Mn5Co3 [Cmmm]
functional: r²SCAN
energy liberated on incorporation of N₂: 2.01 eV per molecule
first-step gravimetric N₂ capacity: 7.2 %

FeSi-type manganese silicide
functional: r²SCAN
energy liberated on incorporation of N₂: 4.27 eV per molecule
first-step gravimetric N₂ capacity: 9.0 %

cubic MnCo [Pm3̄m, No. 221]
functional: r²SCAN
energy liberated on incorporation of N₂: 2.01 eV per molecule
first-step gravimetric N₂ capacity: 4.1 %

rhombohedral Sr₂CuSi [R3m, No. 160]
functional: r²SCAN
energy liberated on incorporation of N₂: 4.32 eV per molecule
first-step gravimetric N₂ capacity: 3.5 %

orthorhombic YSc₂Al [Immm, No. 71]
functional: r²SCAN
energy liberated on incorporation of N₂: 9.59 eV per molecule
first-step gravimetric N₂ capacity: 4.5 %

TaIr2Zn [I4/mmm]
functional: r²SCAN
energy liberated on incorporation of N₂: 3.10 eV per molecule
first-step gravimetric N₂ capacity: 1.1 %

hexagonal tantalum disilicide
functional: r²SCAN
energy liberated on incorporation of N₂: 4.16 eV per molecule
first-step gravimetric N₂ capacity: 11 %

MgCd [Pmma]
functional: r²SCAN
energy liberated on incorporation of N₂: 4.00 eV per molecule
first-step gravimetric N₂ capacity: 4.6 %

cubic Ce₆Mg₂₃Si [Fm3̄m, No. 225]
functional: r²SCAN
energy liberated on incorporation of N₂: 6.08 eV per molecule
first-step gravimetric N₂ capacity: 3.1 %

tetragonal Mn₈Co [I4/mmm, No. 139]
functional: r²SCAN
energy liberated on incorporation of N₂: 3.10 eV per molecule
first-step gravimetric N₂ capacity: 4.2 %

cubic Sc₄Pt₇Ga₆ [Im3̄m, No. 229]
functional: r²SCAN
energy liberated on incorporation of N₂: 4.11 eV per molecule
first-step gravimetric N₂ capacity: 2.1 %